When a vacuum-separated Hf0.5Zr0.5O2 (110) slab containing 8 cation planes and constructed from the non-centrosymmetric orthorhombic structure (space group Pca2_1) ([001] polar axis, Hf and Zr on alternating atomic planes, H2O adsorbed on both surfaces at 1 per 37 Å² each) is calculated with r²SCAN+rVV10 (remark: not checked against measurements), the surface excess stress parallel to the cell edge of length 5.06 Å (positive values indicate tension) is -1.72 N/m, the τ⊥ (surface stress normal to the 5.06 Å cell edge, tension positive) is 0.85 N/m and the absolute in-plane shear surface stress parallel to the 5.06 Å cell edge is 0.01 N/m.